La4Ni3Bi8 in P-4m2 by r²SCAN+rVV10+SOC -> density of states within about 0.4 eV of the Fermi level 0.652 states/eV per atom
La3Fe2Sn7 in P2/m, calcium replacing lanthanum (next to 4 Fe and 10 Sn), 1 in 6 by PBEsol+DMFT -> largest lasting moment of a d shell in the paramagnet 0.737 μB, largest instantaneous moment of a d shell 1.855 μB
2H-MoSSe in P63mc, free-standing 2D crystal, 1 layer by r²SCAN+D3(BJ) -> cleavage energy 0.5 J/m²
MgPb4S5 in Immm, neutral S vacancy (site 3 of 3), 30-atom cell, from the pure elements by HSE06 hybrid DFT (remark: doubtful: it includes the strain energy of another functional's geometry) -> defect formation energy 2.1 eV